Calculated properties

1. Hf1 O2 (Pca2$_{1}$), O interstitial, charge +1, spin 1/2, about C1 symmetry, nucleus: O with 1 O at 1.32 Å and 3 Hf at 2.15 to 2.85 Å, part of the defect, 1.32 Å from the atom with the most spin: r²SCAN on HSE06 geometries (remark: this charge is never the stable one; the electron may be partly the host's own) ¹⁷O C$_{Q}$ -14.6 MHz, spin density integrated over the atom's Voronoi cell 0.314 electrons
2. alpha-Al$_{2}$O$_{3}$, Cu in an interstitial position, charge +2, spin 1/2, about Ci symmetry, nucleus: O with 4 Al at 1.91 to 2.07 Å and 1 Cu at 1.93 Å, 1.93 Å from the atom with the most spin, mean of 4 alike: r²SCAN on HSE06 geometries ¹⁷O C$_{Q}$ 2.40 MHz, spin density integrated over the atom's Voronoi cell 0.088 electrons